Calculated properties

HfO2 [Pca21], Al on Hf's site next to F on O's site
functional: PBE0
remark: the host may rearrange around Al_Hf–F_O(+2); the host may rearrange around Al_Hf(+1)
E$_{b}$ (energy released on pairing) for $\mathrm{Al_{Hf}}^{+}$ + $\mathrm{F_{O}}^{+}$ → ($\mathrm{Al_{Hf}}$-$\mathrm{F_{O}}$)$^{2+}$: 0.10 eV